## B3PN2 (Cmc21)
DFT (LDA) results
remark: doubtful: it includes the strain energy of another functional's geometry
ΔE_f: -0.8 eV atom⁻¹

## Sn2PbGe3Si4 (Pm)
TPSS results
remark: doubtful: it includes the strain energy of another functional's geometry
ΔE_f: 0.2 eV atom⁻¹

## Sb2Te3 (R-3m)
PET-OMat-S+D3(BJ) (machine-learned potential) results
ΔE_f: -0.1 eV atom⁻¹
measured: formation enthalpy = -56.5 kJ/mol (rhombohedral, 298 K)

## Zn2SnSiN4 (Pc)
PW91 results
ΔE_f: -0.3 eV atom⁻¹

## Ti2TaVGe2Si6 (C2)
PET-OMat-S (machine-learned potential) results
ΔE_f: -0.4 eV atom⁻¹

## ordered Hf0.25Zr0.75O2 (C222)
MACE-MPA-0 (machine-learned potential) results
ΔE_f: -3.6 eV atom⁻¹

## 4H-SiC
DFT (LDA) results
remark: doubtful: it includes the strain energy of another functional's geometry
ΔE_f: -0.3 eV atom⁻¹
measured: formation enthalpy = -66.6 kJ/mol (4H)

## zirconium sulfide ZrS2 (P63/mmc), sheet, 1 ML
PET-OMat-S (machine-learned potential) results
remark: doubtful: it includes the strain energy of another functional's geometry
ΔE_f: -1.4 eV atom⁻¹

## cadmium zirconium oxide CdZrO3 (R32)
DFT-PBE results
ΔE_f: -2.4 eV atom⁻¹

## BiSb3Se3Te3 (Cm), sheet, 1 ML
DFT-r2SCAN results
remark: doubtful: it includes the strain energy of another functional's geometry
ΔE_f: -0.2 eV atom⁻¹

## lead zirconium titanium oxide Pb3ZrTi2O9 (Pm)
DFT-r2SCAN results
ΔE_f: -2.6 eV atom⁻¹

## indium gallium nitride InGa2N3 (Imm2)
DFT-PBEsol results
remark: doubtful: it includes the strain energy of another functional's geometry
ΔE_f: -0.3 eV atom⁻¹

## InAlPSb (P3m1)
PET-OMat-S (machine-learned potential) results
ΔE_f: -0.2 eV atom⁻¹

## Pt-Pd-Bi compound PtPd2Bi3 (R-3c)
PET-OMat-S (machine-learned potential) results
ΔE_f: -0.3 eV atom⁻¹

## ordered Ga0.5Al0.5N (P3m1)
DFT (LDA) results
ΔE_f: -1.3 eV atom⁻¹

## Ni-Pt-Fe compound NiPt2Fe3 (C2/m)
PET-OMat-S (machine-learned potential) results
ΔE_f: -0.1 eV atom⁻¹

## PtPd3Ge2Si2 (Pm)
DFT (LDA) results
remark: doubtful: it includes the strain energy of another functional's geometry
ΔE_f: -0.6 eV atom⁻¹

## Ca3Rh4Sn13 (Pm-3n)
DFT-PBE results
remark: doubtful: it includes the strain energy of another functional's geometry
ΔE_f: -0.5 eV atom⁻¹

## BaSrZrRuO6 (F-43m)
revPBE results
ΔE_f: -2.5 eV atom⁻¹

## rubidium gold oxide RbAuO2 (Cmcm)
DFT-PBEsol results
ΔE_f: -0.8 eV atom⁻¹

## K4CdAsP (R3m)
PET-OMat-S (machine-learned potential) results
ΔE_f: -0.4 eV atom⁻¹

## niobium molybdenum sulfide NbMoS4 (Cm), sheet, 1 ML
DFT-PBEsol results
remark: doubtful: it includes the strain energy of another functional's geometry
ΔE_f: -1.1 eV atom⁻¹

## CdGePAs (R3m)
PET-OMAD-S (machine-learned potential) results
ΔE_f: 0.0 eV atom⁻¹

## ordered W0.5Mo0.5Se2 (C2/m), sheet, 1 ML
MACE-MPA-0+D3(BJ) (machine-learned potential) results
ΔE_f: -0.6 eV atom⁻¹

## LaVN2F2 (Imma)
PW91 results
ΔE_f: -2.3 eV atom⁻¹

## ZnSiN2 (P3m1)
DFT-PBE results
remark: doubtful
ΔE_f: -0.5 eV atom⁻¹

## LiSbS2 (C2/c)
PET-OMat-S (machine-learned potential) results
ΔE_f: -0.7 eV atom⁻¹

## Mo2Si3C5 (Imm2)
DFT-PBEsol results
ΔE_f: 0.3 eV atom⁻¹

## Co-Ir compound CoIr3 (Pm-3m)
DFT-r2SCAN results
remark: doubtful: it includes the strain energy of another functional's geometry
ΔE_f: 0.1 eV atom⁻¹

## orthorhombic SiP (Cmc21), sheet, 1 layer
PBE+D3(BJ) results
ΔE_f: -0.1 eV atom⁻¹

## RuCoSi (P-62m)
DFT-PBEsol results
ΔE_f: -0.3 eV atom⁻¹

## tin lead oxide Sn2PbO4 (P42/mbc)
DFT-r2SCAN results
ΔE_f: -1.2 eV atom⁻¹